harmonic transition-state theory on r2SCAN+rVV10//rev-vdW-DF2 predicts that the reaction N₂H₄* → 2 NH₂* on Ir(111) precovered with 1.2 (EtCp) per nm² (slab cell with a surface area of 1.61 nm²) (remark: the same calculation in rev-vdW-DF2 missed its lab check on clean surfaces' barriers) has a log10 of the forward rate constant in s⁻¹ (200 °C) of 8.5, a log10 of the forward rate constant in s⁻¹ (300 °C) of 9.1, a log10 of the forward rate constant in s⁻¹ (400 °C) of 9.6 and a log10 of the backward rate constant in s⁻¹ (300 °C, per site at unit coverages) of -0.6.
harmonic transition-state theory on optB88-vdW//rev-vdW-DF2 gives N₂ dissociation (N₂* → 2 N*) on Ru(10-15) with 8.9 preadsorbed NH per nm² (slab cell with a surface area of 1.35 nm²) (remark: the same calculation in rev-vdW-DF2 missed its lab check on clean surfaces' barriers; the barrier may be too high, as the path starts above the reactants' lowest state) a log10 of the forward rate constant in s⁻¹ (200 °C) of 0.3, a log10 of the forward rate constant in s⁻¹ (300 °C) of 2.3, a log10 of the forward rate constant in s⁻¹ (400 °C) of 3.7 and a log10 of the reaction probability per collision from the gas (300 °C, if the layer doesn't block it) of -12.2.
harmonic transition-state theory on RPBE//rev-vdW-DF2 predicts that CF₃C(O)CC(CF₃)O* dissociation to CF₂C(O)CC(CF₃)O* + F* at the (100) surface of rhodium has a log10 of the forward rate constant in s⁻¹ (200 °C) of 1.1, a log10 of the forward rate constant in s⁻¹ (300 °C) of 3.2, a log10 of the forward rate constant in s⁻¹ (400 °C) of 4.7 and a log10 of the backward rate constant in s⁻¹ (300 °C, per site at unit coverages) of 4.2.